At the r2SCAN meta-GGA level, Cu₄InP₁₀ [#160] shows a σ_abs/V for a small spherical nanoparticle in water at λ = 400–700 nm of 5.2 μm²/μm³ and a σ_abs/V for a small spherical nanoparticle in water at λ = 700–1350 nm of 2.5 μm²/μm³.
At the r2SCAN meta-GGA level, YAlB4 [Pbam] shows a σ_abs/V for a small spherical nanoparticle in water at λ = 400–700 nm of 16 μm²/μm³ and a σ_abs/V for a small spherical nanoparticle in water at λ = 700–1350 nm of 6.5 μm²/μm³.
According to r2SCAN meta-GGA, CaScMg4 [C2/m] has a σ_abs/V for a small spherical nanoparticle in water at λ = 400–700 nm of 20 μm²/μm³ and a σ_abs/V for a small spherical nanoparticle in water at λ = 700–1350 nm of 5.6 μm²/μm³.
At the r2SCAN meta-GGA level, Sr₃PtZn [#11] shows a σ_abs/V for a small spherical nanoparticle in water at λ = 400–700 nm of 35 μm²/μm³ and a σ_abs/V for a small spherical nanoparticle in water at λ = 700–1350 nm of 9.8 μm²/μm³.